Simulation summary

[DFT (r2SCAN)] tetragonal NiAlSi₂P₄ (I4̄2m): shear modulus of elasticity = 34 GPa, elastic modulus = 93 GPa